## NbCr$_{3}$C$_{4}$ (Pm$\bar{3}$m)
GGA-PBEsol results
volume: 9 Å³ per atom